Simulation summary

[VASP (mBJ)] 1e15 cm⁻³ doped AlGaAs2 of thickness 1.15 µm: V_(BR) = 47.2 V, E(αp = 10⁴ cm⁻¹) = 0.456 MV/cm
[VASP (PBE)] 10 µm zinc-blende BN layer doped at 5×10¹⁶ cm⁻³: V_(BR) = 1040 V, critical breakdown field = 5.24 MV/cm, ionization threshold energy of holes = 6.45 eV
[PBE bands corrected to HSE06 with PBE electron-phonon scattering, in energy-diffusion and device equations] 4H-SiC drift region 40 µm thick with a doping level of 2 × 10¹⁵ cm⁻³: V_(BR) = 3840 V
[Quantum ESPRESSO (PBE)] 10 um of 2H-BN at a doping level of 5E16/cm3: V_(BR) = 1460 V, field at which an electron creates 10⁴ electron–hole pairs per centimetre travelled = 8.73 MV/cm, ionization threshold energy of holes = 7.11 eV
[Quantum ESPRESSO (PBE)] 20 µm, 2×10¹⁵ cm⁻³ doped 3C-AlGaN2 drift region: V_(BR) = 3410 V, critical breakdown field = 2.12 MV/cm, common logarithm of the tunnelling current at the onset of breakdown = -8.66 A/cm², field at which an electron creates 10⁴ electron–hole pairs per centimetre travelled = 3.22 MV/cm
[VASP (mBJ)] 2.6 µm of 2H-Al2GaInN4, doped to 1e16 cm⁻³: V_(BR) = 883 V, critical breakdown field = 3.63 MV/cm, common logarithm of the tunnelling current at the onset of breakdown = -2.55 A/cm², field at which an electron creates 10⁴ electron–hole pairs per centimetre travelled = 4.03 MV/cm
[VASP (PBE)] 10-µm-thick wurtzite AlGaN2 drift layer doped at 2×10¹⁵ cm⁻³: V_(BR) = 2570 V, common logarithm of the tunnelling current at the onset of breakdown = -6.68 A/cm², electron drift velocity at breakdown = 1.06 10⁷ cm/s, ionization threshold energy of holes = 4.01 eV
[VASP (mBJ)] 1e15 cm⁻³ doped AlGa3As4 of thickness 0.95 µm: V_(BR) = 35.9 V, electron drift velocity at breakdown = 0.491 10⁷ cm/s, E(αp = 10⁴ cm⁻¹) = 0.391 MV/cm
[VASP (PBE)] 10 um of 2H-AlGa3N4 at a doping level of 1E16/cm3: V_(BR) = 1660 V, critical breakdown field = 2.67 MV/cm, common logarithm of the tunnelling current at the onset of breakdown = -3.00 A/cm², field at which an electron creates 10⁴ electron–hole pairs per centimetre travelled = 3.73 MV/cm
[diode avalanche simulation with ionisation coefficients from HSE06-matched PBE bands and PBE phonons] 1e15 cm⁻³ doped GeSi of thickness 1 µm: V_(BR) = 28.6 V
[VASP (PBE)] 1.4-µm-thick AlGaIn2As4 doped at 2×10¹⁶ cm⁻³: V_(BR) = 22.0 V, common logarithm of the tunnelling current at the onset of breakdown = 5.97 A/cm², E(αp = 10⁴ cm⁻¹) = 0.250 MV/cm
[VASP (PBE)] 1.15 µm of AlGaAsP, doped to 1e15 cm⁻³: V_(BR) = 49.4 V, electron ionisation threshold energy = 2.73 eV, E(αp = 10⁴ cm⁻¹) = 0.474 MV/cm
[VASP (PBE)] 6 µm zinc-blende BP layer doped at 1×10¹⁶ cm⁻³: V_(BR) = 149 V, critical breakdown field = 0.759 MV/cm, field at which an electron creates 10⁴ electron–hole pairs per centimetre travelled = 0.759 MV/cm, electron drift velocity at breakdown = 1.31 10⁷ cm/s
[PBE bands corrected to HSE06 with PBE electron-phonon scattering, in energy-diffusion and device equations] 16-µm-thick wurtzite GaN drift layer doped at 4×10¹⁵ cm⁻³: V_(BR) = 2020 V
[VASP (PBE)] 0.8-µm-thick (GeSi)(Si) doped at 1×10¹⁶ cm⁻³: V_(BR) = 19.6 V, electron drift velocity at breakdown = 0.916 10⁷ cm/s, E(αp = 10⁴ cm⁻¹) = 0.263 MV/cm
[VASP (mBJ)] 10 µm zinc-blende AlN layer doped at 2×10¹⁶ cm⁻³: V_(BR) = 2580 V, critical breakdown field = 4.73 MV/cm, common logarithm of the tunnelling current at the onset of breakdown = -16.7 A/cm², electron drift velocity at breakdown = 0.864 10⁷ cm/s
[VASP (mBJ)] 1e15 cm⁻³ doped Al3GaAs4 of thickness 1.65 µm: V_(BR) = 71.8 V, electron ionisation threshold energy = 3.36 eV
[VASP (mBJ)] 1e15 cm⁻³ doped AlGaSb2 of thickness 0.95 µm: V_(BR) = 24.5 V, common logarithm of the tunnelling current at the onset of breakdown = -19 A/cm², electron drift velocity at breakdown = 0.423 10⁷ cm/s, E(αp = 10⁴ cm⁻¹) = 0.263 MV/cm
[VASP (PBE)] 20 µm of 2H-C, doped to 2e15 cm⁻³: V_(BR) = 4810 V, electron drift velocity at breakdown = 1.52 10⁷ cm/s
[VASP (mBJ)] 20-µm-thick wurtzite Al3InN4 drift layer doped at 4×10¹⁵ cm⁻³: V_(BR) = 6610 V, critical breakdown field = 4.09 MV/cm, common logarithm of the tunnelling current at the onset of breakdown = -3.83 A/cm², field at which an electron creates 10⁴ electron–hole pairs per centimetre travelled = 5.01 MV/cm, electron drift velocity at breakdown = 0.744 10⁷ cm/s
[VASP (mBJ)] 2e15 cm⁻³ doped GaAs of thickness 0.5 µm: V_(BR) = 18.3 V, electron ionisation threshold energy = 2.98 eV, electron drift velocity at breakdown = 0.498 10⁷ cm/s
[PBE bands corrected to HSE06 with PBE electron-phonon scattering, in energy-diffusion and device equations] 10-µm-thick wurtzite Al3GaN4 drift layer doped at 8×10¹⁵ cm⁻³: V_(BR) = 4470 V, critical breakdown field = 5.32 MV/cm
[VASP (mBJ)] 1e15 cm⁻³ doped AlP of thickness 0.7 µm: V_(BR) = 49.6 V, electron ionisation threshold energy = 3.83 eV
[VASP (mBJ)] 0.7 µm of Al3InP4, doped to 3e16 cm⁻³: V_(BR) = 51.2 V, electron ionisation threshold energy = 3.56 eV, electron drift velocity at breakdown = 0.626 10⁷ cm/s